Simulation summary

We ran r²SCAN shifted to the HSE06 gap on In2Ba2O5 (I-42m, tetragonal) and found that its RI (long-wavelength limit) is 1.97, its electronic part of the relative permittivity (ε_el) is 3.87, its index of refraction at 589 nm is 2.03, its long-wavelength birefringence is 0.022, its birefringence Δn at 589 nm is 0.026 and its Abbe number V_d is 20.

When BaNiSn3 (I4mm) is calculated with r2SCAN, the V/N is 25.6 Å3/atom.

When GaAu4Hf (Cmmm, orthorhombic) is calculated with r2SCAN, the electronic density of states at the Fermi level N(E_F) is 0.22 per eV per atom.

When CrSrO3 (P21/m, monoclinic) is calculated with r²SCAN+U shifted to the HSE06 gap, the refractive index at 589 nm at 57° to the c axis is 2.45, the index of refraction for b-polarized light (589 nm) is 3.41 and the n (λ = 589 nm, E at 28° to a) is 3.56.